Calculations on Sn7ZnIr4 (Fd-3m) (far pair) with r²SCAN+SOC (remark: doubtful) yield an electronic DOS in a window of about ±0.4 eV centered on the Fermi energy of 0.490 states/eV per atom.

With HISS, we obtain for GaZn2 (I4/mmm) an electronic DOS in a window of about ±0.4 eV centered on the Fermi energy of 0.203 states/eV per atom.